First-principles data

At the transition-state theory on HSE06-D3(BJ)//r²SCAN+rVV10 level, the reaction O-H* + MoO2Cl2 → O-MoO2Cl* + HCl at a full inhibitor layer of (dimethylamino)dimethyl(3,3,3-trifluoropropyl)silane (bound by SiMe2(C2H4CF3)(NMe2) + H* → SiC5H10F3* + C2H7N; 2.1 per nm²) on amorphous SiO2 surface bearing 4.1 OH groups per nm² (1.45 nm² periodic slab, gas held at 10 Pa) (remark: not checked against measurements; an unconfirmed saddle; one patch of a glass that a learned potential made; the slab has a lower form; with estimated vibrations) shows an activation energy of the reaction from the adsorbed state, from the local Arrhenius slope at 400 °C of 0.78 eV, a log10 of the first-order rate constant for reaction of the adsorbed species, in s⁻¹, at 400 °C of 5.8, a log10 of the back-reaction rate constant in s⁻¹ at 400 °C of 11.6 and a log10 of the reaction probability at 400 °C of -7.6.